Calculated properties

Formula & Space group & Case & Functional & Electron affinity χ [eV] \\
\hline
monoclinic ordered In$_{0.75}$Ga$_{0.25}$N (010) & #8 & 8.6 Å thick film & GGA-PBEsol & 4.90 \\